First-principles data

tetragonal MoSi2 (I4/mmm), freestanding 1.81 nm thick membrane with (110) surface orientation, made, slab of 8 atomic layers, ordered H adlayer (5.6 atoms/nm²) on the top surface by r²SCAN → adsorbate height h_H measured from the film's topmost atom 1.69 angstrom, d_min(H_ads–Mo) 1.74 angstrom